Calculated properties

We ran PBE0-D3(BJ)//ωB97X-D3(BJ) on the gas-phase dissociation La(vinyl)Cl2 → La(vinyl)Cl + Cl (remark: not checked against measurements) and found that its dissociation energy at 0 K is 5.30 eV.
When the gas-phase dissociation Si(iBu)Cl3 → Si(iBu)Cl2 + Cl is calculated with B2GP-PLYP-D3(BJ)//ωB97X-D3(BJ) (remark: not checked against measurements), the dissociation energy at 0 K is 4.70 eV.
We ran B2GP-PLYP-D3(BJ)//ωB97X-D3(BJ) on the dissociation of gaseous Pd(OAc) into Pd and OAc (remark: not checked against measurements) and found that its dissociation energy at 0 K is 2.78 eV.
When TiF<sub>2</sub>(NH<sub>3</sub>) → TiF(NH<sub>3</sub>) + F (gas phase) is calculated with ωB97M-V//ωB97X-D3(BJ) (remark: not checked against measurements; a ground state's spin is unsure), the dissociation energy at 0 K is 6.73 eV.
We ran B2GP-PLYP-D3(BJ)//ωB97X-D3(BJ) on the gas-phase dissociation Hacnac → CH3NHC(CH2)CHC(O)CH3 + H (parent molecule: 4-methylamino-3-penten-2-one) (remark: not checked against measurements) and found that its dissociation energy at 0 K is 3.85 eV.
When InH<sub>2</sub>Br → InHBr + H (gas phase) is calculated with ωB97M-V//ωB97X-D3(BJ) (remark: not checked against measurements), the dissociation energy at 0 K is 2.94 eV.
We ran PBE0-D3(BJ)//ωB97X-D3(BJ) on cleavage of the Al(OH)<sub>2</sub>–OH bond in gas-phase Al(OH)<sub>3</sub> (remark: not checked against measurements) and found that its dissociation energy at 0 K is 5.26 eV.
When the gas-phase dissociation Ir(C5Me5)(C2H4) → Ir(C5Me5) + C2H4 is calculated with B2GP-PLYP-D3(BJ)//ωB97X-D3(BJ) (remark: not checked against measurements; a ground state's spin is unsure), the dissociation energy at 0 K is 3.19 eV.